Computed values

Task: estimate the r2SCAN with semicore states result for an O atom (bonded to 2 In and 1 Ga at 1.86 to 2.10 Å) (the higher in coupling of 2 such) in underdense amorphous InGaZnO₄ of density 5.53 g/cm³ (quenched structure 7, no defects) (remark: such values missed their lab check; a learned potential made the glass).
Answer: ¹⁷O quadrupolar coupling constant C_Q 6.66 MHz